Calculated properties

compound; system; theory; remark; result
gaseous InH(NEt2); name: (diethylamido)hydridoindium; binary-encounter-Bethe (BEB) theory on G0W0 levels//ωB97X-D3(BJ); this method missed its lab check; peak total electron-impact ionisation cross-section 19.8 Å²
gaseous MgCl(OH); name: chloro(hydroxo)magnesium; binary-encounter-Bethe (BEB) theory on Hartree-Fock orbitals with an ωB97M-V threshold; this method missed its lab check; peak total electron-impact ionisation cross-section 7.82 Å²
gaseous HfH3Cl; name: chlorotrihydridohafnium; binary-encounter-Bethe (BEB) theory on G0W0 levels//ωB97X-D3(BJ); not checked against measurements; "peak total electron-impact ionisation cross-section 9.38 Å²; electron kinetic energy at the ionisation cross-section peak (E_peak) 64 eV"
gaseous GeCl2(NH2); name: amidodichlorogermanium; binary-encounter-Bethe (BEB) theory on Hartree-Fock orbitals with an ωB97M-V threshold; this method missed its lab check; peak total electron-impact ionisation cross-section 11.6 Å²
gaseous Si(NHtBu); name: (tert-butylamido)silicon; binary-encounter-Bethe (BEB) theory on G0W0 levels//ωB97X-D3(BJ); this method missed its lab check; peak total electron-impact ionisation cross-section 18.1 Å²
gaseous SiBrI3; name: bromotriiodosilane; binary-encounter-Bethe (BEB) theory on G0W0 levels//ωB97X-D3(BJ); this method missed its lab check; peak total electron-impact ionisation cross-section 23.7 Å²
gaseous ICl3; name: iodine trichloride; binary-encounter-Bethe (BEB) theory on G0W0 levels//ωB97X-D3(BJ); this method missed its lab check; peak total electron-impact ionisation cross-section 15.6 Å²
gaseous CoCp(py); name: (cyclopentadienyl)(pyridine)cobalt; binary-encounter-Bethe (BEB) theory on G0W0 levels//ωB97X-D3(BJ); not checked against measurements; "peak total electron-impact ionisation cross-section 31.9 Å²; electron kinetic energy at the ionisation cross-section peak (E_peak) 78 eV"
gaseous MoCl4(PMe3)2; name: tetrachlorobis(trimethylphosphine)molybdenum; binary-encounter-Bethe (BEB) theory on G0W0 levels//ωB97X-D3(BJ); not checked against measurements; "peak total electron-impact ionisation cross-section 48.7 Å²; electron kinetic energy at the ionisation cross-section peak (E_peak) 66 eV"
gaseous PtH; name: platinum monohydride; binary-encounter-Bethe (BEB) theory on G0W0 levels//ωB97X-D3(BJ); not checked against measurements; "peak total electron-impact ionisation cross-section 8.52 Å²; electron kinetic energy at the ionisation cross-section peak (E_peak) 67 eV"
gaseous BF3(OMe2); name: (dimethyl ether)trifluoroboron; binary-encounter-Bethe (BEB) theory on G0W0 levels//ωB97X-D3(BJ); this method missed its lab check; peak total electron-impact ionisation cross-section 12.1 Å²
gaseous Cu(allyl)2; name: bis(allyl)copper; binary-encounter-Bethe (BEB) theory on G0W0 levels//ωB97X-D3(BJ); not checked against measurements; "peak total electron-impact ionisation cross-section 20.2 Å²; electron kinetic energy at the ionisation cross-section peak (E_peak) 79 eV"